DFT results

Calculations on a neutral Se vacancy (site 6 of 7) in Sn2Ge2SSe7 in P3m1 (36-atom cell, from the pure elements) with SevenNet-l3i5+D3(BJ) (machine-learned potential) yield a formation enthalpy of 1.03 eV.